- Si3N4 on polar-face Al0.25Ga0.75N, N atom (bonded to 3 Si at 1.69 to 1.83 Å; 1.4 Å from the defect's centre; 3.6 Å into the amorphous Si3N4 from the interface at the N face (000-1) of Al0.25Ga0.75N) at an N vacancy (charge +3; 2.3 Å into the amorphous Si3N4 from the interface at the N face (000-1) of Al0.25Ga0.75N) in a stack: HSE06 (remark: one small model of the interface; includes a wider rearrangement of the stack; atoms move off their sites; the defect has rebonded away from its first site; a lower structure may be missing) IAO partial charge on N in the ground state -1.07 e
- SiO2 on GaN(1-100), N atom (bonded to 4 Ga at 1.95 to 1.97 Å; 3.2 Å from the defect's centre; 3.4 Å into the GaN from the interface) at an N vacancy (charge +1; 4.4 Å into the GaN from the interface) in a stack: HSE06 (remark: one small model of the interface) IAO partial charge on N in the ground state -0.84 e